{"compound": "Ba2WAgO6 (barium tungsten silver oxide)", "space_group": "C2/m", "method": "r2SCAN", "E_f [eV atom⁻¹]": -2.38}